{"compound": "NaCoGe2O6", "space_group": "No. 8", "method": "DFT-HSE06", "calculated minimum direct band gap [eV]": 5.04}
{"compound": "YThBi3Te", "space_group": "No. 129", "system": "NSP calculation", "method": "r²SCAN+rVV10", "modulus of rigidity [GPa]": 28.4, "Young's modulus E [GPa]": 74.8}